| formula | space group | system | theory | remark | result |
|---|---|---|---|---|---|
| SrPd4Si4 | I4/m, #87 | (101) face, 8.0 Å slab | mBEEF | - | E_vac − EF 4.58 eV |
| HfTa2Nb3N6 | P-6m2, #187 | C at the N position (C_{N}) (next to 6 Nb), 1 out of 24 | HSE06 | - | ΔE_sub 1.09 eV |
| AuAg2 | I4/mmm | Pd substituting for Ag, 1 in 18 | r2SCAN | doubtful | density of states within about 0.4 eV of the Fermi energy 0.241 states/eV per atom |
| CaLa5Au6 | Immm, #71 | (001) face, 15.7 Å slab | optB88-vdW | doubtful: it includes the strain energy of another functional's geometry | surface formation energy 1.02 J m-2 |
| MgRuO3 | P6322 | - | N12 | - | elastic Debye temperature θD 534.8 K |
| SrRuSn3 | I4mm, #107 | (100) face, 7.2 Å slab | PET-OMat-S (machine-learned potential) | - | surface formation energy 0.67 J m-2 |
| AlB2-type YB2 | - | (10-11) face, 11.4 Å slab | r2SCAN+D3(BJ) | - | surface formation energy 2.10 J m-2 |
| PtSn2 | P21/c, #14 | - | MS-PBEl | doubtful: it includes the strain energy of another functional's geometry | ΔEf -0.47 eV/atom |
| Ca4Ga2Al | R-3m, #166 | (10-11) face, 4.4 Å slab | r2SCAN | - | E_vac − EF 2.19 eV |
| CuTiZrS4 | Imma | neutral Ti vacancy, 28-atom cell | HSE06 | doubtful: the average over energy may be far from the value at the Fermi level itself, and can even change the other way | density of states within about 0.4 eV of the Fermi energy 0.049 states/eV per atom |
| MgCO3 | P321 | neutral Mg vacancy (site 1 of 2), 45-atom cell | r2SCAN | - | mean outward relaxation of the nearest neighbours around the defect 0.135 Å; greatest distance moved by any host atom 0.138 Å |
| Pd3As | P1, #1 | neutral H interstitial defect (H_{i}), periodic cell with 32 atoms | PBEsol | - | density of states within about 0.4 eV of the Fermi energy 0.390 states/eV per atom |
| Fe3Ge | Fm-3m | - | PBEsol | - | ΔEf -0.16 eV/atom |
| Ag2ZnAlTe4 | I-4, #82 | Ge at the Al position (Ge_{Al}), 1 out of 4 | r2SCAN | - | density of states within about 0.4 eV of the Fermi energy 0.467 states/eV per atom |
| CaPbF6 | Fm-3m, #225 | In at the Pb position (In_{Pb}), 1 out of 4 | LC-ωPBE | - | calculated widest DOS gap near the Fermi level EF 6.516 eV; calculated occupied-unoccupied gap 4.672 eV; net spin magnetic moment per cell 1 μB; largest atomic spin magnetic moment 0.154 μB |
| Sr2Pd4Ge3Si | P-4m2, #115 | - | r2SCAN | - | density of states within about 0.4 eV of the Fermi energy 0.479 states/eV per atom |